W randomly substituted for Zr in N1 Zr1 in Fm-3m, #225 (concentration 24% on the zirconium sublattice, 12.0 per 100 sites overall) was studied in GGA-PBEsol, where its typical W–W nearest-neighbor distance equals 2.86 Å, its typical dNN(W→Zr) equals 2.96 Å, its typical dNN(W→N) equals 2.14 Å, its typical Zr–Zr nearest-neighbor distance equals 3.12 Å, its typical dNN(Zr→N) equals 2.21 Å and its typical N–N nearest-neighbor distance equals 3.05 Å.